Ni2AuZn, (100) film, about 8 Å thick (on the ordered crystal's own axes) / DFT-HSE06 / theoretical band gap 0.00 eV
Ge3Sb2Se2Te4 (Cm), neutral Se-on-Ge antisite (site 2 of 3), 33-atom cell, from the pure elements / rVV10 / formation energy 1.07 eV
Ba3Y2O6 (I4/mmm) / DFT-PBEsol / volume 18.3 Å³ per atom
InGa2Al5N8 (P-4m2), neutral Ga vacancy, 32-atom cell / LAK / theoretical widest gap near the Fermi level 1.881 eV / theoretical gap between filled and empty levels 0.879 eV